First-principles data

Na3AsTe4 in P-421c / SevenNet-l3i5 (machine-learned potential) / enthalpy of formation: -0.54 eV per atom